Simulation summary

We ran RPBE on r²SCAN geometries on dissolved Y in Au (space group Fm-3m) (remark: the same calculation in r2SCAN missed its lab check on differences between solutes) and found that its equilibrium activation energy for diffusion by the vacancy mechanism, relative to its most stable site is 0.84 eV.
When Ti-doped polar orthorhombic Hf0.5Zr0.5O2 (Pca2₁) with Ti on 12.5% of cation sites (ε = +2% (biaxial), (111) film, Hf14Zr14Ti4O64 SQS supercell, uniform P reversal, oxygen moving across the cation planes via a Pbcm structure) is calculated with r²SCAN+rVV10, the average displacement of the anions with respect to the cations is 0.833 Å and the effective charge per anion over the polarisation reversal path is -2.05 e.
When an In atom (bonded to 5 O and 1 H; to 6 O without the defect; 1.92 Å from the defect) at an O vacancy holding two H (charge 0; as two H on metals; the missing O was bonded to 4 In; nearest metals In at 2.2 Å, In at 2.2 Å, In at 2.2 Å, In at 2.4 Å and In at 3.7 Å) in a-InGaO (In:Ga = 3:1) is calculated with r2SCAN (remark: not checked against measurements; a learned potential made the glass; with the core hole its sign may differ), the initial-state contribution to the In 1s binding energy shift from the average over In atoms in the defect-free film is 0.44 eV and the initial-state In 1s core-level binding energy shift relative to the same atom in the defect-free structure is 0.05 eV.
We ran HSE06 on interstitial H near the interface of HfO2 on Ge(001) (0.1 Å into the Ge from interface 2, the lower (001) face of Ge against HfO2, bonded to 1 O at charge +1, bonded to 1 O at charge -1) (remark: one site in one model; a metastable level; includes a wider rearrangement of the stack; the H stays a proton, with its electrons on the stack's own atoms; this method missed its lab check) and found that its energy level above the valence band of germanium for a vertical change of charge state from 0 to -1 is 0.58 eV, its Franck-Condon relaxation energy in charge state -1 after the vertical transition from 0 is 0.19 eV and its configuration-coordinate difference ΔQ between the 0 and -1 charge states is 4.3 amu^½ Å.
When polar orthorhombic (Pca21) Hf0.5Zr0.5O2 with Tb on 6.25% of the cation sites and compensating vacancies on 1.56% of the O sites (fully relaxed, single Hf15Zr15Tb2O63 SQS) is calculated with HSE06, the average low-frequency dielectric constant at constant strain is 22.9, the long-axis (a) static dielectric constant, strain-clamped is 19.7, the static relative permittivity εr along the b axis at constant strain is 24.1 and the static relative permittivity εr along the polar c-axis at constant strain is 24.8.
When the band of the bend of OH bonded to Si (mixed with the motion of the slab's own bonds; the lower in wavenumber of 2 such; one mode per cell) at the reacting site after the step Mo(CO)6 → Mo(CO)5* + CO on hydroxylated (101) face of α-cristobalite SiO2 with 4.9 OH nm⁻² present as single silanols (in-plane cell area of 1.6 nm²) is calculated with rev-vdW-DF2 (remark: not checked against measurements; the product may have lower forms; less sure, as it couples to atoms that were held), the infrared band strength per cell for out-of-plane polarisation is 35 km/mol.
We ran PBEsol ΔSCF on r²SCAN geometries on a substitutional Zr impurity at the Y site (ZrY) in cubic Y2O3 (charge -1, on the Y site with 6 O at 2.25 to 2.33 Å, atom: O with 3 Y at 2.19 to 2.28 Å and 1 Zr at 2.74 Å, 2.7 Å from the defect) (remark: such values missed their lab check) and found that its binding-energy shift of the O 1s photoemission peak from its position in the defect-free material is -0.74 eV.
When volume diffusion of In in fcc Rh is calculated with r2SCAN (remark: this method missed its lab check), the energy penalty for substitutional occupancy by In relative to its most stable state there is 0.00 eV and the energy of the In_Rh–V_Rh pair relative to the most stable In state there is 1.55 eV.
We ran r²SCAN+rVV10 on a freestanding rutile-type GeO2 (P42/mnm) nanosheet with (110) faces and a thickness of 6 cation layers (bare 2×1 supercell of 36 Å² with 2 Al substituting for Ge and 1 O vacancy, dopants in cation layer 2 from the surface) (remark: not checked against measurements) and found that its mean change on doping in the bond vectors of cation layer 1, counted from the face near the dopants is 0.36 Å, its mean change on doping in the bond vectors of cation layer 2, counted from the face near the dopants is 0.27 Å, its mean change on doping in the bond vectors of cation layer 3, counted from the face near the dopants is 0.07 Å, its mean change on doping in the bond vectors of cation layer 4, counted from the face near the dopants is 0.03 Å, its mean change on doping in the bond vectors of cation layer 5, counted from the face near the dopants is 0.01 Å and its mean change on doping in the bond vectors of cation layer 6, counted from the face near the dopants is 0.01 Å.
When a substitutional Pt impurity at the Ga site (PtGa) in zinc-blende GaAs (charge +1, spin 1, about Cs symmetry, nucleus: As with 4 Ga at 2.45 to 2.46 Å, 6.2 Å from the atom with the most spin, mean of 2 alike, the higher in isotropic coupling's size of 2 such) is calculated with r²SCAN on HSE06 geometries (remark: the ground state is unsure; sensitive to the k-mesh; the isotropic part lacks core polarization; in a test radical the isotropic part was over 25% off the all-electron value), the ⁷⁵As isotropic hyperfine coupling constant a_iso is 25.6 MHz and the ⁷⁵As anisotropic hyperfine constant b (A∥ = a + 2b) is 4.93 MHz.
We ran r2SCAN on Zn2SnO4 (P4122) doped with 1.5×10^21 cm^-3 Mo on Zn sites (6.25% substitution) (ordered neutral dopants, site CN = 6 (O neighbors), undoped-host lattice (r2SCAN), w/o SOC) (remark: not checked against measurements; one dopant per cell can't show mixed charge states) and found that its n/ND is 1.
When the reaction RuO(cymene)* → RuO* + cymene* on Ru(10-11) (cymene: p-cymene) is calculated with RPBE//rev-vdW-DF2 (remark: an adsorbate's ring lies on the surface, and has nearly left its metal; the barrier may be far too high, as the path may not begin at the reactant's lowest pose), the intrinsic activation energy of the surface step, from the adsorbed reactant is 0.74 eV.
We ran ωB97X-D3(BJ) on gas-phase abstraction from TiI4 by GeH3 to form TiI3 and GeH3I and found that its entropy of reaction at 298 K and 1 bar is 25.4 J/(mol K) and its change in zero-point energy on reaction is 7.0 kJ mol⁻¹.
We ran HSE06 on Mn on Ti's site in rutile TiO2 (space group P42/mnm) (charge -2, spin 5/2, about D2h symmetry, nucleus: Ti with 6 O at 1.87 to 1.99 Å, 3.56 Å from the atom with the most spin, mean of 4 alike) (remark: hardly checked against measurements for such a metal) and found that its principal value of A(⁴⁷Ti) with the smallest magnitude is 0.00 MHz, its ⁴⁷Ti principal hyperfine coupling constant (intermediate in magnitude) is 0.30 MHz, its principal titanium-47 hyperfine parameter of greatest magnitude is 0.52 MHz and its core correction A1c to the isotropic ⁴⁷Ti HFCC is 0.35 MHz.
When the reaction MoHCp2* → MoH(Cp)* + (Cp)* on Mo(111) is calculated with harmonic transition-state theory on RPBE//rev-vdW-DF2, the lg(k_rev/s⁻¹) at 300 °C, site-normalised, unit coverages is 0.4.
We ran rev-vdW-DF2//r²SCAN+rVV10 on the reaction Cl(g) + H* → HCl(g) (abstraction by a radical) at a surface C atom on H-covered diamond(001)-2×1 (1.01 nm² cell) (remark: r2SCAN+rVV10 missed its lab check on barriers; no saddle was found) and found that its Ea from the adsorbed state is 1.04 eV.
We ran LAK ΔSCF on r²SCAN geometries on a Ga atom (neighbours O at 1.83, 1.85 and 1.86 Å; H at 1.59 Å; nearest metal Ga at 2.87 Å; 1.59 Å from the defect) at an O vacancy holding two H (charge +2; as one H on metal and a hydroxyl; the missing O was bonded to 2 Ga and 1 Zn; nearest metals Ga at 1.7 Å, Zn at 2.0 Å, Ga at 2.5 Å, Zn at 2.9 Å and Ga at 3.1 Å) in a-GaZnO (Ga:Zn = 2:1) (remark: not checked against measurements; a learned potential made the glass; includes a lasting rearrangement of the glass; without the cell's charged background, about 0.2 eV higher per unit of positive charge) and found that its Ga 2p core-level binding energy shift relative to the Ga average in the defect-free film is -0.06 eV.
When a Si atom (bonded to 3 O at 1.62 to 1.65 Å and 1 Si at 2.49 Å; 1.3 Å from the defect's centre; 3.8 Å into the amorphous SiO2 from the interface) at an O vacancy (charge 0; 3.9 Å into the amorphous SiO2 from the interface) in a stack of SiO2 on 4H-SiC(11-20) is calculated with r²SCAN ΔSCF on HSE06 geometries (remark: atoms' shifts narrowly missed their lab check; one small model of the interface; the frozen core made Si's shifts 12% too large in test molecules; includes this model's interface dipole), the shift in the silicon 2p core-electron binding energy from its mean inside the pristine 4H-SiC is 2.15 eV.
We ran r²SCAN ΔSCF on a Ge–Si defect pair (GeZr–SiZr) in baddeleyite (ZrO2) (charge -2, atom: Ge with 3 O at 1.89 to 2.32 Å, part of the defect) (remark: such values missed their lab check) and found that its Ge 2p core-level shift with respect to Ge_Zr in the 0 charge state is -1.68 eV, its initial-state contribution to the Ge 2p core-level shift relative to substitutional Ge on the Zr site in charge state 0 is -1.78 eV and its final-state screening term in ΔEB(Ge 2p) relative to Ge_Zr(q = 0) is 0.10 eV.
When an O atom (neighbours Ga at 1.85 Å (which has 4 O), Zn at 2.00 Å (3 O), In at 2.05 Å (5 O), Zn at 2.42 Å (6 O); 2.78 Å from the defect) at an O vacancy (charge 0; the missing O was bonded to 1 In and 2 Zn; nearest metals Zn at 1.7 Å, Zn at 1.8 Å, In at 1.8 Å, In at 3.2 Å and Ga at 3.5 Å) in amorphous InGaZnO_x (In/Ga/Zn molar ratio 3/1/2) (convolved with a 1 eV broadening function, energies calibrated on the observed peak of ZnO) is calculated with LAK with a full core hole on r²SCAN geometries (remark: not checked against measurements; a learned potential made the glass), the cross section at the 1st of 5 maxima in the O K-edge NEXAFS spectrum is 1.07 Mb, the O K-edge absorption cross section at the 2nd of 5 peaks is 0.93 Mb, the O K-edge absorption cross section at the 3rd of 5 peaks is 0.61 Mb, the O K-edge absorption cross section at the 4th of 5 peaks is 0.62 Mb and the O K-edge absorption cross section at the 5th of 5 peaks is 0.35 Mb.
We ran r2SCAN on C on O's site next to Ta on Hf's site in monoclinic HfO2 (space group P21/c) (charge +3, on the O site with 3 Hf at 2.04 to 2.14 Å, atom: O with 1 C at 1.52 Å, 1 Ta at 2.11 Å and 2 Hf at 2.33 to 2.51 Å, 1.5 Å from the defect) and found that its net Bader charge on O in the ground state is -1.16 e and its Δq_Bader(O) relative to the pristine bulk is 0.13 e.
When an Al atom (bonded to 5 O at 1.75 to 1.99 Å; bonded to the added O; 3.8 Å into the amorphous Al2O3 from the electrode's outer plane) at interstitial O (2.0 Å into the amorphous Al2O3 from the electrode's outer plane) in a stack of TaN(001)/a-Al2O3/TaN(001) stack with 4.8 extra O atoms per nm² is calculated with r²SCAN ΔSCF (remark: atoms' shifts narrowly missed their lab check; one small model of the interface; the stack has a lower, rebuilt form; includes a wider rearrangement of the stack; atoms move off their sites; the oxide's binding energies are probably too high), the Fermi-level-referenced Al 2p binding energy (calibrated with one measured line) is 74.63 eV.
We ran HSE06 ΔSCF on r²SCAN geometries on a Si–H defect pair (Si_La–H_i) in hexagonal La2O3 (space group P-3m1) (charge -2, atom: O with 3 La at 2.28 to 2.33 Å, 3.5 Å from the defect) (remark: such values missed their lab check) and found that its oxygen 1s core-electron binding energy minus its value at the same site in the defect-free lattice is -0.66 eV and its ΔEB(O 1s) relative to the perfect-crystal O site average is -0.53 eV.
We ran r²SCAN+rVV10 on MeOH adsorbed on β-Si3N4(10-10) with 4.5 NH2 and 4.5 NH per nm² (molecular adsorbate, areal density 0.76 nm⁻²) and found that its closest H···N hydrogen-bonding contact, adsorbate O-H as donor is 1.83 Å, its largest change in d(O–H) from the free to the adsorbed molecule is 0.028 Å, its largest change in d(C–H) from the free to the adsorbed molecule is 0.003 Å and its largest change in d(C–O) from the free to the adsorbed molecule is 0.001 Å.
When germanium–germanium bond cleavage of Ge(GeH3)2(OH)–GeH3 by HF with H3O⁺ in water, modelling germanium (microsolvated by 3 additional H2O, c(preassociated etchant) = 1 mol/L, associative path) is calculated with B3LYP-D4/C-PCM (remark: this method missed its lab check; ωB97M-V's barriers for Ge and SiGe are far above those from measured etch rates), the Gibbs free energy at 25 °C of the upper point relative to the lower point (points taken from the ωB97M-V barrier) is 144.7 kJ mol⁻¹.
We ran PBEsol with a finer k-mesh on r²SCAN+rVV10 geometries on an orthorhombic (Pca2_1) ZrO2(001) ferroelectric capacitor with Ti-terminated TiN(111) electrodes at zero bias (8 cation planes thick, rock-salt TiN strained to fit the film, abrupt single-domain model, polarization counted from cubic fluorite, with 1/2 H added for each outermost cation at its top interface, at the top electrode) (remark: the same calculation in r2SCAN+rVV10 missed its lab check; a band edge is near the Fermi level in r2SCAN+rVV10, so carriers may spill into the film; electrons in the film probably pin an interface's barrier; includes any change in the interface's bonding) and found that its change in the interfacial barrier EC − EF on ferroelectric switching (P away from minus toward the electrode) is 0.08 eV.
We ran LAK on r²SCAN geometries on an H atom (neighbours Zn at 1.64 Å (which has 3 O), In at 2.08 Å (6 O); nearest O at 2.41 and 2.65 Å) at an O vacancy with one H 4.2 Å away (charge -1; as H on metal; the missing O was bonded to 2 In, 1 Ga and 1 Zn; the metals nearest to the vacant site are In at 1.6 Å, In at 2.0 Å, Zn at 2.2 Å, Ga at 3.3 Å and Ga at 3.4 Å) in amorphous-phase InGaZnO4 (remark: such values missed their lab check, which had only other elements; a learned potential made the glass; metals trap two of the electrons, and in HSE06 such forms are almost never as stable as charge +1) and found that its NQCC C_Q for ²H is 0.074 MHz and its EFG tensor asymmetry is 0.07.
We ran r²SCAN+rVV10 on the ligand transfer F* + GaCl3 → Cl* + GaFCl2, which hands Cl to a top In atom (originally bonded to 3 O and 3 F) on fluorinated In2O3(111) surface of the bixbyite phase at a F coverage of 3.4 nm⁻² (surface area of 1.78 nm² per cell) (remark: the reagent may bind far more strongly at the surface's O) and found that its zero-point energy correction to the activation barrier, relative to the adsorbed state is 0.00 eV and its zero-point energy change upon adsorption prior to reaction is 0.05 eV.
We ran rev-vdW-DF2//r²SCAN+rVV10 on the etch step *GaF + *N + HF(g) + HF(g) → *GaF-F + *N-H + HF(g) (HF splitting its H-F bond over GaF and N, with a second HF as the proton's relay) on (10-10) face of GaN with one F adsorbed on each topmost Ga site and one H on each topmost N site (simulation cell of 0.99 nm²) (remark: not checked against measurements) and found that its energy change on co-adsorbing the two unreacted molecules (negative means bound) is -0.95 eV, its ΔE_rxn with reactants and products at infinite separation is 0.36 eV, its energy change on forming the adsorbed products from the separated reactants is 0.08 eV and its E_des of the gaseous product is 0.28 eV.
When a substitutional Tc impurity at the Ti site (TcTi) in tetragonal TiSrO3 (space group I4/mcm) (net spin moment: 0 μB for charge +3, 1 μB for charge +2) is calculated with r2SCAN (remark: depends on the cell's size; may include a distortion of the host itself; from an extrapolated curve; such barriers missed their lab check, and real ones can be far lower), the classical barrier to electron trapping by the defect in charge state +3, from configuration-coordinate curves is 0.19 eV.
When Ag diffusing by the vacancy mechanism in hexagonal AlTa2C (space group P63/mmc) (Al-site substitutional–vacancy pair, vacancy also on the Al site) is calculated with optB86b-vdW on r²SCAN geometries (remark: the same calculation in r2SCAN missed its lab check; diffusion in real samples may be far faster), the activation energy of diffusion with equilibrium vacancies, referenced to bulk Al is 3.68 eV.
We ran ωB97M-V on a saddle from the learned potential OrbMol-v2 on the abstraction SiH3N(CH3)2(g) + F(g) → SiH2N(CH3)2(g) + HF(g) (remark: not checked against measurements; DFT didn't confirm this saddle) and found that its E_elec(TS) − E_elec(separated reactants) on the doublet surface is -2.5 kJ mol⁻¹.